First-principles data

r2SCAN meta-GGA run on Ni3Te2 [P2_1/m], (010) facet, slab thickness = 7.6 Å finished: density of states within about 0.2 eV of the Fermi level = 0.981 states/eV per atom
PBE+D3(BJ) run on NbSn2Se6 [C2/m] finished: density of states within about 0.2 eV of the Fermi level = 0.264 states/eV per atom
DFT (PBEsol) run on C11b NbSi2 [I4/mmm], (001) surface, 4.1 Å film finished: density of states within about 0.2 eV of the Fermi level = 0.761 states/eV per atom
PBE+D3(BJ) run on NbMoSe4 [Cm] finished: density of states within about 0.2 eV of the Fermi level = 0.551 states/eV per atom
BLYP run on MgSi [P-1], (010) surface, 11.5 Å film finished: density of states within about 0.2 eV of the Fermi level = 0.247 states/eV per atom
r2SCAN meta-GGA run on Mn2AlSb, (100)-oriented film, ca. 10 Å thick, in the ordered crystal's own setting, outermost Sb sites occupied by Bi finished: density of states within about 0.2 eV of the Fermi level = 0.620 states/eV per atom, spin polarisation near the Fermi level = -36.72 %, largest spin moment on one atom = 3.729 μB
DFT (PBE) run on PdPTe [Cm], (010) surface, 9.1 Å film finished: density of states within about 0.2 eV of the Fermi level = 0.441 states/eV per atom
DFT-LDA run on CsCl-type cobalt aluminide, (110) facet, slab thickness = 7.9 Å finished: density of states within about 0.2 eV of the Fermi level = 0.676 states/eV per atom
DFT (PBE) run on RhCoAl2 [P4/mmm], (110) surface, 4.2 Å film finished: density of states within about 0.2 eV of the Fermi level = 0.885 states/eV per atom, largest spin moment on one atom = 0.817 μB
DFT (PBEsol) run on IrRhPd2 [C2/m], (010) surface, 6.8 Å film finished: density of states within about 0.2 eV of the Fermi level = 1.835 states/eV per atom
revPBE+D3(BJ) run on Ge3C [P3m1], (11-20) facet, slab thickness = 9.0 Å finished: density of states within about 0.2 eV of the Fermi level = 0.232 states/eV per atom
r2SCAN meta-GGA run on PdAuCuSn2 [P3m1], (11-20) facet, slab thickness = 4.4 Å (remark: doubtful) finished: density of states within about 0.2 eV of the Fermi level = 0.357 states/eV per atom
DFT (PBEsol) run on MgHg2, (001)-oriented film, ca. 14 Å thick, in the ordered crystal's own setting, outermost Hg sites occupied by Pb finished: density of states within about 0.2 eV of the Fermi level = 0.342 states/eV per atom
rev-vdW-DF2 run on ThSb (thorium monoantimonide), (001)-oriented film, thickness ≈ 13 Å, Bi substituted for the outermost Sb finished: density of states within about 0.2 eV of the Fermi level = 0.764 states/eV per atom
DFT (PBEsol) run on Sn4As3 [R-3m], (10-11) facet, slab thickness = 3.5 Å (remark: doubtful) finished: density of states within about 0.2 eV of the Fermi level = 0.371 states/eV per atom
r2SCAN meta-GGA run on rock-salt InN [Fm-3m], (001) surface, 9.3 Å film (remark: doubtful) finished: density of states within about 0.2 eV of the Fermi level = 0.032 states/eV per atom
PW91 run on AuCu3-type lanthanum tristannide, (111) facet, slab thickness = 5.5 Å (remark: doubtful) finished: density of states within about 0.2 eV of the Fermi level = 0.505 states/eV per atom
AM05 run on Pt2GeSi [Pmc21] finished: density of states within about 0.2 eV of the Fermi level = 0.233 states/eV per atom
DFT (PBE) run on CoNiAs2 [P-3m1], (11-20) facet, slab thickness = 7.2 Å finished: density of states within about 0.2 eV of the Fermi level = 0.612 states/eV per atom
rev-vdW-DF2 run on PbSi4C4Sn [R3m], free-standing 2D crystal, 2-layer-thick film finished: density of states within about 0.2 eV of the Fermi level = 0.165 states/eV per atom
r²SCAN+D3(BJ) run on In2AsBi [P4mm], sheet, 1 layer finished: density of states within about 0.2 eV of the Fermi level = 0.236 states/eV per atom
DFT (PBE) run on Zr2TiN3 [P-3m1] finished: density of states within about 0.2 eV of the Fermi level = 0.336 states/eV per atom
DFT (PBE) run on Fe3Co2 [R-3m] finished: density of states within about 0.2 eV of the Fermi level = 0.753 states/eV per atom, spin polarisation near the Fermi level = -57.53 %, largest spin moment on one atom = 2.631 μB
DFT (PBE) run on SrNi2Ge2 [I4/mmm] finished: density of states within about 0.2 eV of the Fermi level = 0.644 states/eV per atom